First-principles data

| formula | symmetry | case | functional | calculated band gap [eV] |
|---|---|---|---|---|
| (100) TiPd$_3$ surface | I4/mmm | 5.8-Å-thick slab | PBEsol | 0.00 |
| (110) Ba$_2$ZnSn surface | Fm$\bar{3}$m | 8.7-Å-thick slab | PBEsol | 0.00 |
| YS | - | (001) film, about 11 Å thick, with Mn for the outermost Y | PBEsol+SOC | 0.00 |
| Ca$_2$Pd$_2$CuGe$_3$ | Pm | - | optB86b-vdW | 0.00 |